DFT results

formula, space group, system, functional, remark, result
single Zr atom adsorbed at the B step edge (triangular microfacet) of Rh(111), -, -, transition-state theory on PBEsol, the same calculation in r2SCAN+rVV10 missed its lab check on barriers, ledge-diffusion hop rate per path along the step bottom at 25 °C 4.4e+06 s⁻¹; ledge-diffusion hop rate per path along the step bottom at 100 °C 5.6e+07 s⁻¹; ledge-diffusion hop rate per path along the step bottom at 250 °C 1e+09 s⁻¹; ledge-diffusion hop rate per path along the step bottom at 400 °C 5.2e+09 s⁻¹
NbSi2, P6222, "C40 structure, in tension along [0001], other stresses relaxed", r2SCAN, -, true stress in tension at 1% strain 4.14 GPa; true stress in tension at 2.5% strain 9.69 GPa; true stress in tension at 5% strain 17.4 GPa; true stress in tension at 7.5% strain 23.2 GPa; true stress in tension at 10% strain 27.9 GPa; true stress in tension at 12.5% strain 31.8 GPa